Simulation summary

| formula | symmetry | method | E_f [eV atom⁻¹] |
|---|---|---|---|
| tetragonal Cs1 I4 Rb1 Sr1 | I4mm, no. 107 | r²SCAN+rVV10 | -1.78 |
| rhombohedral Li4 Np3 Se8 Y1 | R-3m, no. 166 | r²SCAN | -1.80 |
| monoclinic H1 In1 S1 | C2/m, no. 12 | r²SCAN+rVV10 | -0.45 |
| cubic Am1 Eu1 Ni1 O6 Sb1 | F-43m, no. 216 | r²SCAN+U | -2.33 |
| cubic Be1 Cr2 S4 | Fd-3m, no. 227 | r²SCAN | -1.10 |
| Rb3HgNp2O9 | P-3m1 | r²SCAN | -2.31 |
| tetragonal Ga1 Mn3 Pd12 | P4/mmm, no. 123 | r²SCAN | -0.38 |
| hexagonal B2 Co3 Ho1 | P6/mmm, no. 191 | r²SCAN | -0.45 |
| monoclinic Li4 Mn1 Ni3 O16 P4 | Pm, no. 6 | r²SCAN+U | -2.33 |
| orthorhombic Cs2 Hg1 Se8 Sn3 | P212121, no. 19 | r²SCAN+rVV10 | -0.72 |
| monoclinic C4H4N2S2 | P21/c, no. 14 | r²SCAN+rVV10 | -0.04 |
| Cr3RuRh6 | P21/m | r²SCAN | -0.11 |